Simulation summary

Q: What does r²SCAN+rVV10 give for the band of the umbrella of GeH3 bonded to Ge (one mode per cell) at the reacting site after the step GeH4(g) → GeH3* + H* (at two bonded surface atoms (bare Ge and bare Ge)) on H-terminated Ge(110) (apart from the reaction site) (1.4 nm² per periodic cell) (remark: the product may have lower forms)?
A: The wave number (harmonic) is 768 cm^-1 and the harmonic freq. (deuterated, H → D) is 551 cm^-1.

Task: estimate the RPBE at r²SCAN's lattice result for hydrogen in an interstitial position (H_{i}) in β-silicon nitride (charge -1, Cs symmetry, local vibrational mode: the 3rd highest of 3, a bend or wag of H across its bonds to Si and Si).
Answer: wave number within the harmonic approximation 1416 cm^-1

Task: estimate the PBEsol result for the band of the scissor of BH2 bonded to two Si (one mode per cell) at the reacting site after the step BH3(g) + H* → BH2* + H2(g) (at a surface Si atom) on H-covered Si(001)-2×1 (2.4 nm² cell) (remark: the product may have lower forms).
Answer: wave number (harmonic) 1010 cm^-1

Q: What does PBEsol give for the band of the Si-N stretch of NH2 bonded to Si (mixed with the motion of the slab's own bonds; one mode per cell) at the reacting site before the step N-H* + SiMe3(NMe2) → N-SiMe3* + HNMe2 on alpha-cristobalite SiO2 (101) surface carrying 4.9 × 10¹⁴ NH2/cm² (1.6 nm² per periodic cell) (remark: such values missed their lab check in r2SCAN+rVV10; one of several forms of this termination)?
A: The wave number (harmonic) is 863 cm^-1.